First-principles data

Q: What does r2SCAN+SOC give for Hf2Mn2Al3 in P6/mmm (remark: not the ground state)?
A: The magnetic moment is 0.90 μB per atom.

Task: estimate the optB86b-vdW result for beta-BaZrF6.
Answer: calculated electronic band gap 6.56 eV